HSE06-D3(BJ)//r²SCAN+rVV10 gives the etch step Cl2(g) → Cl (on a further Si) + Cl (on the site's own Si and its neighbour Si), with the surface's Si-Si parted (the first reaction of Cl2 near the Si-H end group's bond of (*Si)2(*SiH)SiH) on Si(100)-(2×1) passivated with one H per dimer atom (two per dimer) (1.18 nm² cell) (remark: not checked against measurements) an initial-state adsorption energy E_ads (negative values indicate binding) of -0.29 eV and a reaction energy referenced to the separated reactants of -1.57 eV.